Calculated properties

formula & space group & functional & states at the Fermi level [per eV per atom] \\
\hline
V4AuGeN2 & P-6m2 & DFT-r2SCAN & 0.46 \\